{"formula": "CaCo2O4", "sg": "Pnma", "case": "Co vacancy, site 4c at 0.06 0.25 0.39", "xc": "r²SCAN with HSE06 band edges", "remark": "further charges may be stable", "unpaired electrons (charge 0)": 3, "unpaired electrons (charge -1)": 2, "unpaired electrons (charge -2)": 1, "unpaired electrons (charge -3)": 0.00}
{"formula": "CdZn2S3", "sg": "Cc", "case": "Zn vacancy, site 4a at 0.0 0.25 0.5", "xc": "r²SCAN with HSE06 band edges", "unpaired electrons (charge +2)": 0.00, "unpaired electrons (charge 0)": 0.00, "unpaired electrons (charge -1)": 1, "unpaired electrons (charge -2)": 0.00}
{"formula": "Mg2Ti3O8", "sg": "P63mc", "case": "Nb on Ti's site", "xc": "r²SCAN with HSE06 band edges", "remark": "further charges may be stable", "unpaired electrons (charge +1)": 0.00, "unpaired electrons (charge 0)": 1}
{"formula": "SrBi2O6", "sg": "P-31m", "case": "N on O's site", "xc": "r²SCAN with HSE06 band edges", "remark": "further charges may be stable", "unpaired electrons (charge +3)": 2, "unpaired electrons (charge 0)": 1}
{"formula": "corundum-type Ta₂Mg₄O₉", "sg": "P3̄c1", "case": "Al at the Mg position, site 4d at 1/3 2/3 0.31", "xc": "r²SCAN with HSE06 band edges", "remark": "further charges may be stable", "unpaired electrons (charge +1)": 0.00, "unpaired electrons (charge 0)": 1}
{"formula": "Sc₂YN₃", "sg": "P3̄m1", "case": "C at the N position, site 1b at 0 0 0.5", "xc": "r²SCAN with HSE06 band edges", "unpaired electrons (charge 0)": 1, "unpaired electrons (charge -1)": 0.00}
{"formula": "Cu2Ga2Te3S", "sg": "C2", "case": "Te vacancy, site 2a at 0 0.73 0", "xc": "r²SCAN+rVV10 with HSE06 band edges", "remark": "further charges may be stable", "unpaired electrons (charge +2)": 0.00, "unpaired electrons (charge 0)": 0.00, "unpaired electrons (charge -1)": 1, "unpaired electrons (charge -2)": 0.00}
{"formula": "PdGeS3", "sg": "C2/m", "case": "Pd on Ge's site", "xc": "r²SCAN+rVV10 with HSE06 band edges", "unpaired electrons (charge +1)": 1, "unpaired electrons (charge 0)": 0.00, "unpaired electrons (charge -1)": 1, "unpaired electrons (charge -2)": 0.00}